Simulation summary

r²SCAN+rVV10 shifted to the HSE06 gap gives Cs3CuBr5 (space group #72) a n(0) of 1.79, an electronic part of the relative permittivity (ε_el) of 3.21, an index of refraction at 589 nm of 1.65, a zero-frequency electronic birefringence Δn(0) of 0.040, a refractive-index anisotropy at 589 nm of 0.233 and an absorption threshold for vertical transitions at α = 1 μm⁻¹ of 1.72 eV.
DFT (r2SCAN) gives Y2Co5GaB2 (space group #127) a g(E_F) of 0.29 per eV per atom.
r²SCAN+U predicts that NdDyCr2O8 (space group #22) (remark: 4f levels left out) has a ΔE_hull of 8 meV atom⁻¹, a mass per unit volume of 5.43 g cm⁻³ and a total moment (4f moments not included) of 2 μB per formula unit.
DFT (r2SCAN) predicts that Ca2Au5Ga2 (space group P4/mmm) has an unscreened free-electron (Drude) plasma energy of 6.01 eV, a smallest eigenvalue of the unscreened plasma frequency tensor of 4.68 eV, an energy of the lowest plasmon mode of 11.48 eV, a negative of the ratio of the real to the imaginary part of the permittivity at 633 nm of 0.99, a total solar absorptance of an opaque surface of 27 % and a daylight transmittance of a 10 nm film of 30 %.